Simulation summary

Q: What does r²SCAN give for aluminum niobate (space group C2/m, No. 12)?
A: The average QTAIM atomic volume of Al is 3.3 Å3, the average QTAIM atomic volume of Nb is 9.4 Å3 and the average QTAIM atomic volume of O is 14.3 Å3.

Q: What does r²SCAN give for SrCu4Zn9 (space group I4/mcm, No. 140)?
A: The average QTAIM atomic volume of Sr is 18.9 Å3, the average QTAIM atomic volume of Cu is 14.8 Å3 and the average QTAIM atomic volume of Zn is 14.7 Å3.

Q: What does r²SCAN give for BaPt2GaSi (space group P4/nmm, No. 129)?
A: The average QTAIM atomic volume of Ba is 22.9 Å3, the average QTAIM atomic volume of Pt is 24.6 Å3, the average QTAIM atomic volume of Ga is 15.4 Å3 and the average QTAIM atomic volume of Si is 13.8 Å3.

Q: What does r²SCAN give for KTl3(SeO3)2 (space group C2/m, No. 12)?
A: The average QTAIM atomic volume of K is 19.3 Å3, the average QTAIM atomic volume of Tl is 28.5 Å3, the average QTAIM atomic volume of Se is 17.6 Å3 and the average QTAIM atomic volume of O is 16.3 Å3.